{"compound": "Y₄Rh₉Ge₅", "space_group": "R3̄m", "method": "DFT (r2SCAN)", "maximum phonon energy [meV]": 40}
{"compound": "LuOBr", "space_group": "P4/nmm", "method": "r²SCAN and r²SCAN+rVV10", "maximum polar-mode LO frequency ωLO [cm^-1]": 599}
{"compound": "KNdGeS₄", "space_group": "P2₁", "method": "r²SCAN and r²SCAN+rVV10", "index of refraction (polarization at polar angle 3° from z, azimuth 0° from x)": 1.962, "refractive index for light polarized along the b axis": 2.192, "index of refraction (polarization at polar angle 87° from z, azimuth 180° from x)": 2.248}
{"compound": "Li₂CrVO₄", "space_group": "C2/m", "system": "absolute temperature 300 K", "method": "r²SCAN+U", "a-axis phonon thermal conductivity κph [W/mK]": 6.0, "κL,b [W/mK]": 14, "lattice part of the thermal conductivity along c [W/mK]": 12}